Simulation summary

HfGeO4 in I41md | DFT-r2SCAN (remark: doubtful: it includes the strain energy of another functional's geometry) | formation energy referenced to the P42/mnm phases of GeO2 and HfO2: 90.50 meV per atom